DFT results

[DFT-r2SCAN] AlB2-type VB₂(11-20) slab, 6.0 Å thin film: E_vac − E_F = 5.37 eV [observed: VB2 (P6/mmm): work function 4.03 eV (298 K)]